{"formula": "a-In–Ga–Zn–O with cation ratio In:Ga:Zn = 1:1:4", "case": "O atom (bonded to 1 In and 2 Zn at 1.90 to 2.10 Å), melt-quench model no. 1, without defects", "xc": "LAK on r2SCAN geometries", "remark": "such values missed their lab check; a learned potential made the glass", "quadrupole coupling C_Q of ¹⁷O [MHz]": 3.28}
{"formula": "wurtzite AlN with In on 25% of the cation sites", "case": "stress-free, one quasi-random Al36In12N48 cell, uniform polarization reversal through the layered hexagonal structure", "xc": "r²SCAN", "remark": "the same calculation in r2SCAN+rVV10 missed its lab check; real films switch at far lower fields", "intrinsic coercive field from the path's steepest slope (forward) [MV/cm]": 37.7, "intrinsic coercive field from the path's steepest slope (backward) [MV/cm]": 36.9}
{"formula": "gaseous Zn(NH2)", "case": "name: amidozinc", "xc": "r2SCAN-D4//ωB97X-D3(BJ)", "remark": "not checked against measurements", "vertical ionization energy [eV]": 8.21, "adiabatic ionization energy [eV]": 8.15, "vertical electron affinity [eV]": 1.03, "adiabatic electron affinity [eV]": 1.12, "anion vertical detachment energy [eV]": 1.20}
{"formula": "bare ruthenium(0001)", "case": "reaction [C5H14NSi]* + Hf(NEtMe)4 → NEtMe* + [C5H14NSi]Hf(NEtMe)3* (Hf(NEtMe)4 = tetrakis(ethylmethylamido)hafnium) at a full inhibitor layer of (dimethylamino)trimethylsilane (bound by SiMe3(NMe2) → SiC5H14N* + ½ H2; 1.9 per nm²), surface cell area 1.57 nm²", "xc": "optB88-vdW//r2SCAN+rVV10", "remark": "not checked against measurements; from a constrained structure, not a true saddle", "transition-state energy (relative to the separated reactants) [eV]": 1.89, "activation barrier (from the adsorbed state) [eV]": 2.77}
{"formula": "a-InGaZnO4 at a low density of 4.75 g/cm³", "case": "nearest metal to an H on metal at an O vacancy holding one H (charge -1; with two electrons trapped on metals)", "xc": "r2SCAN ΔSCF", "remark": "not checked against measurements; a learned potential made the glass; most sites may ionize in a larger cell; some sites include a lasting rearrangement of the glass; most sites are probably less stable than at charge +1", "scatter (1σ) of the core-level Ga 2p binding-energy shift (over 16 sites where that is Ga) [eV]": 0.27}
{"formula": "the reaction Al(CH3)2F* → Al(CH3)2* + F* on Al-terminated γ-TiAl(110)", "xc": "optB88-vdW//rev-vdW-DF2", "remark": "the same calculation in rev-vdW-DF2 missed its lab check; the top lies below the separated reactants or products", "activation barrier from the adsorbed reactant [eV]": 0.54, "energy of the transition state relative to the gas-phase reactant [eV]": -0.85}
{"formula": "TiC", "sg": "Fm-3m", "case": "Si on Ti's site, rich limits set by the pure elements or spontaneous vacancies, ignoring other compounds", "xc": "RPBE on r2SCAN geometries", "remark": "not checked against measurements", "solution energy (Ti-rich, Si from bulk Si) [eV]": 2.93, "solution energy (C-rich, Si from bulk Si) [eV]": 2.43}
{"formula": "MoO2* dissociation to MoO* + O* on Si/Mo(321) with 16.2 Si atoms/nm²", "case": "supercell area of 1.11 nm²", "xc": "harmonic transition-state theory on r2SCAN+rVV10//rev-vdW-DF2", "remark": "the same calculation in rev-vdW-DF2 missed its lab check on clean surfaces' barriers; the barrier may be far too high, as the path may not begin at the reactant's lowest pose; the saddle has no imaginary mode on a rigid slab", "log10 of the backward rate constant in s⁻¹ (300 °C, per site at unit coverages)": -1.2}
{"formula": "gaseous GeH3(NEt2)", "case": "name: (diethylamino)germane", "xc": "ωB97X-D3(BJ)", "zero-point energy [eV]": 4.457}
{"formula": "atomic F adsorbed on Si(111), with one F on each top Si atom", "case": "0.87/nm² coverage", "xc": "ωB97M-V//r2SCAN+rVV10", "remark": "not checked against measurements; an idealized termination; a bond of the surface opens", "adsorption energy (negative if bound) [eV]": -3.34, "adsorption energy (against half a free F2 molecule) [eV]": -2.52}
{"formula": "V_O–2Cl complex near the a-SiO2/a-InGaZnO4 interface in model 2", "case": "z = 1.2 Å into amorphous InGaZnO4, with z = 0 at interface 1", "xc": "HISS", "remark": "one site in one model; includes a wider rearrangement of the stack; the same calculation in HSE06 missed its lab check", "transition level above valence band of amorphous InGaZnO4 (+2/0) [eV]": 1.64}
{"formula": "SiO2 on (001)-oriented Si0.5Ge0.5 strained to match the silicon lattice", "case": "Si dangling bond (backed by one Ge, one O and one Si) (charge 0; spin moment 1 μB; 0.7 Å into the Si0.5Ge0.5 from the interface; nearest its centre are Si at 0.0 Å, O at 1.6 Å and Si at 2.3 Å) in a stack", "xc": "PBEsol on HSE06 geometries", "remark": "atoms' shifts narrowly missed their lab check; one small model of the interface; the alloy is an ordered stand-in", "initial-state O 1s binding-energy shift caused by the defect (one atom 3.7 Å from the defect's centre) [eV]": 0.02, "initial-state Si 2p binding-energy shift caused by the defect (mean over 2 atoms 3.8 Å from the defect's centre, the lower in value of 2 sorts there) [eV]": -0.02, "initial-state Si 2p binding-energy shift caused by the defect (one atom 3.8 Å from the defect's centre, the higher in value of 2 sorts there) [eV]": 0.04, "initial-state O 1s binding-energy shift caused by the defect (one atom 3.8 Å from the defect's centre) [eV]": 0.01, "initial-state Ge 2p binding-energy shift caused by the defect (one atom 3.8 Å from the defect's centre) [eV]": -0.01, "initial-state Si 2p binding-energy shift caused by the defect (mean over 2 atoms 3.9 Å from the defect's centre) [eV]": 0.01}
{"formula": "4H-SiC", "sg": "P63mc", "case": "Mo on C's site, 4H polytype, hexagonal (h) C site, charge +2, Mo relaxed off the site, like an interstitial beside a vacancy", "xc": "HSE", "remark": "from a small supercell, whose images affect the defect strongly", "on-site force constant of Mo (softest direction) [eV/Å²]": 21.4, "on-site force constant of Mo (intermediate direction) [eV/Å²]": 40.4, "on-site force constant of Mo (stiffest direction) [eV/Å²]": 40.8}
{"formula": "dysprosium-doped wurtzite GaN (33.3% of cation sites)", "case": "stress-free, single Ga32Dy16N48 special quasirandom structure, lowest-barrier path found without constraints for polarization reversal in 48 formula units", "xc": "HSE06 on r2SCAN+rVV10 geometries", "remark": "4f levels left out", "theoretical band gap (at the transition state) [eV]": 2.6}
{"formula": "Sn_5 cluster on monolayer WSe2", "case": "most favorable stacked or standing-up configuration", "xc": "r2SCAN+rVV10", "shortest Sn-Sn distance within the cluster [Å]": 2.82, "shortest distance to a surface Se atom [Å]": 3.14, "net Bader charge on the cluster [e]": 0.13, "net Hirshfeld spin moment on the cluster [μB]": 0.0, "adhesion energy against the free cluster frozen in this shape (positive if bound) [eV]": 0.81}
{"formula": "gas-phase dissociative ionization e⁻ + Ti(OiPr)3 → Ti(OiPr)2⁺ + OiPr + 2 e⁻", "xc": "ωB97M-V//ωB97X-D3(BJ)", "remark": "not checked against measurements", "thermochemical threshold energy at 0 K [eV]": 10.81}